YIr₂Ga₂ (I4/mmm) | r2SCAN | mean atoms-in-molecules (AIM) basin volume for Y: 15.3 Å³ | mean atoms-in-molecules (AIM) basin volume for Ir: 22.2 Å³ | mean atoms-in-molecules (AIM) basin volume for Ga: 14.4 Å³